Ru(0001), with a quarter layer of O in hcp hollows (2×2), surface O atom (bonded to Ru, and to W of the adsorbate; 0.9 Å above the adsorbate-free surface's top heavy atom) beside the adsorbed product of the step WF6 → WF5* + F*, coverage 0.99 per nm² by r²SCAN on r²SCAN+rVV10 geometries (remark: the product may have lower forms) → Bader charge of O (ground state) -0.94 e, Bader charge of O (with the core hole, counting its charge) -0.65 e
amorphous In-Ga-Zn-O (In:Ga:Zn = 3:1:1), O atom (neighbours In at 2.01 Å (which has 5 O), In at 2.05 Å (5 O), In at 2.09 Å (5 O); 2.54 Å from the defect) at an O vacancy with one H 2.9 Å away (charge -1; as H on metal; the missing O was bonded to 2 In, 1 Ga and 1 Zn; the metals nearest to the vacant site are In at 1.4 Å, Ga at 1.7 Å, In at 2.5 Å, Zn at 2.5 Å and In at 3.6 Å) by HSE06 ΔSCF on r²SCAN geometries (remark: not checked against measurements; a learned potential made the glass; metals trap two of the electrons, and in HSE06 such forms are almost never as stable as charge +1; without the cell's charged background, about 0.2 eV higher per unit of positive charge) → core-level O 1s binding-energy shift (relative to its element's mean in the defect-free film) -0.63 eV
first transition state in the aqueous cleavage of the B-O bond of B(OH)F-OSi(OH)3 (a cluster model of borosilicate glass) by HF with H3PO4, 3 further explicit waters, etchant at 1 mol/L, its parts already together, associative path; at this point: B-F forms and H transfer by ωB97M-V/SMD//B3LYP-D4 → B-O Wiberg bond order (bond to the leaving group) 0.95, intrinsic atomic orbital charge on the central B 1.03 e, intrinsic atomic orbital charge on the leaving O -0.88 e, B-F Wiberg bond order (forming bond) 0.20
*N2O → *NO + *N on Ir(111) predosed with chlorine to 7.8 atoms nm⁻², periodic surface cell of 1.03 square nanometres by RPBE//rev-vdW-DF2 (remark: the search may have missed a lower arrangement of the layer; an earlier saddle may be higher; it binds differently on the clean surface) → energy of the transition state less that on the clean surface, both relative to the gas 1.17 eV
InGaZnO4 (R3m) with Ta on 11.1% of the Zn sites (1.4×10²¹ cm⁻³), crystal with Ga and Zn in separate layers, periodic array of neutral dopants, at the undoped r2SCAN lattice, site symmetry m, no spin-orbit coupling by LAK on r²SCAN geometries (remark: not checked against measurements; another form is close in energy, and other methods may prefer it) → Fermi level above the conduction band edge 1.798 eV
amorphous In-Ga-Zn oxide (In:Ga:Zn = 2:3:1), O atom (bonded to 1 Ga and 2 Zn; 2.91 Å from the defect) at interstitial H (charge -1; as H on metal; nearest metals In at 1.7 Å, Zn at 2.7 Å, Zn at 2.9 Å, Ga at 3.3 Å and Ga at 3.8 Å) by r2SCAN (remark: such values missed their lab check; a learned potential made the glass; usually not the lowest form at this charge; includes a lasting rearrangement of the glass) → quadrupole coupling C_Q of ¹⁷O 3.69 MHz, field-gradient asymmetry η 0.67
ferroelectric lithium tantalate [R3c], Ba substituting for Ta by HSE06 → distance from the Ba atom to its nearest neighbour, O (charge -3) 2.35 Å, displacement of the Ba atom from the lattice site (charge -3) 0.39 Å
nearest-neighbor C_S–C_S pair on opposite sides of a free-standing 2H-WS2 monolayer by HSE06 → most stable charge with Fermi level in mid gap -1 e, highest stable charge 0.00 e, lowest stable charge -2 e
cadmium telluride, Te self-interstitial, total magnetization (μB): 1 for q = +1, 0 for q = 0 by DD-r²SCAN (remark: from an extrapolated curve; such barriers missed their lab check, and real ones can be far lower) → classical capture barrier from the configuration-coordinate curves (hole capture at charge 0) 0.05 eV
amorphous In-Ga-Zn-O (In:Ga:Zn = 1:1:4), Zn atom (bonded to 4 O; 2.81 Å from the defect) at interstitial H (charge -1; as a hydroxyl; nearest metals Zn at 2.5 Å, Zn at 2.5 Å, In at 2.7 Å, Zn at 2.7 Å and Zn at 2.8 Å) by HSE06 on r²SCAN geometries (remark: such values missed their lab check; a learned potential made the glass; metals trap two of the electrons, and in HSE06 such forms are almost never as stable as charge +1; includes a lasting rearrangement of the glass) → quadrupole coupling C_Q of ⁶⁷Zn -26.4 MHz
ScF3(100) at its fivefold site, ligand transfer F* + Si(CH3)3(NMe2) → NMe2* + SiF(CH3)3, which hands NMe2 to a top Sc atom (originally bonded to 5 F), 1.62 nm² cell by ωB97M-V//r²SCAN+rVV10 (remark: r2SCAN+rVV10 missed its lab check on barriers) → activation barrier (from the adsorbed state) 1.94 eV, transition-state energy (relative to the separated reactants) 0.14 eV, reverse barrier (from the adsorbed products) 0.58 eV
reaction SiO* → O* + Si* on Si-terminated Mo3Si(110) precovered with 11.8 O per nm², periodic surface cell of 1.35 square nanometres by harmonic transition-state theory on RPBE//rev-vdW-DF2 (remark: the surface itself rearranges; the layer rearranges into a higher form than its reference, and a lower one may exist; the layer has a lower arrangement that the search missed; the barrier may be too high, as the path starts above the reactants' lowest state; the saddle has no imaginary mode on a rigid slab) → log10 of the forward rate constant in s⁻¹ (200 °C) -0.7, log10 of the forward rate constant in s⁻¹ (300 °C) 1.6, log10 of the forward rate constant in s⁻¹ (400 °C) 3.3
amorphous In-Zn oxide (In:Zn = 2:1), O atom (bonded to 3 In and 1 Zn; 3.96 Å from the defect) at an O vacancy (charge +2; the missing O was bonded to 3 In and 1 Zn; nearest metals In at 2.3 Å, In at 2.5 Å, In at 2.6 Å, In at 2.8 Å and Zn at 2.9 Å) by r2SCAN (remark: not checked against measurements; a learned potential made the glass; includes a lasting rearrangement of the glass; without the cell's charged background, about 0.2 eV higher per unit of positive charge; with the core hole its sign may differ) → initial-state O 1s binding-energy shift (relative to its element's mean in the defect-free film) -0.21 eV, initial-state O 1s binding-energy shift (relative to the same atom without the defect) -0.18 eV
the reaction CH2NCH2* → CH2NCH* + H* on Al/Cu-terminated η2-CuAl(001) (axes b < c < a) by harmonic transition-state theory on RPBE//rev-vdW-DF2 (remark: only an estimate, as no saddle converged) → log10 of the forward rate constant in s⁻¹ (200 °C) 3.2, log10 of the forward rate constant in s⁻¹ (300 °C) 5.0, log10 of the forward rate constant in s⁻¹ (400 °C) 6.2, log10 of the backward rate constant in s⁻¹ (300 °C, per site at unit coverages) 8.7
ruthenium cluster (n = 3) on a monolayer MoTe2 support, no chemical reaction with the support by rev-vdW-DF2 (remark: the same calculation in r2SCAN+rVV10 missed its lab check; rests on an intact structure that is metastable against reacting with the surface; the flat form isn't level) → energy of the heaped or upright form less the flat-lying form -0.04 eV
isolated Co adatom on one Cu layer pseudomorphic with Rh(111) by transition-state theory on PBEsol (remark: not checked against measurements; the added element's arrangement is assumed; the prefactor is assumed, and may be tenfold off) → rate per path of exchange with a surface atom (25 °C) 1.4e+09 s⁻¹, rate per path of exchange with a surface atom (100 °C) 6.6e+09 s⁻¹, rate per path of exchange with a surface atom (250 °C) 3.8e+10 s⁻¹, rate per path of exchange with a surface atom (400 °C) 9.8e+10 s⁻¹